DFT results

[DFT-r2SCAN] La₆PdAl₂ in P-62m: heat of formation = -0.36 eV atom⁻¹